HfO2 (space group Pca21), interstitial O next to interstitial O, charge +1, spin 1/2, about C1 symmetry, nucleus: O with 1 O at 1.32 Å and 2 Hf at 2.15 to 2.18 Å, part of the defect and with the most spin; r2SCAN on HSE06 geometries (remark: this charge is never the stable one; the electron may be partly the host's own; in a test radical the isotropic part was over 25% off the all-electron value); a_iso(¹⁷O): -64.4 MHz; anisotropic part b of the ¹⁷O hyperfine interaction (A∥ = a_iso + 2b): -83.3 MHz
α-alumina (space group R-3c), hafnium–hydrogen defect pair (Hf_Al–H_i), charge +1, spin 1/2, about C1 symmetry, nucleus: O with 1 H at 1.78 Å and 4 Al at 1.89 to 2.01 Å, 1.78 Å from the atom with the most spin; PBEsol on HSE06 geometries (remark: this charge is never the stable one); a_iso(¹⁷O): -46.3 MHz; anisotropic part b of the ¹⁷O hyperfine interaction (A∥ = a_iso + 2b): -18.1 MHz; ¹⁷O nuclear quadrupole coupling e²Qq/h: 1.47 MHz; Voronoi atomic spin population ρ: 0.108 electrons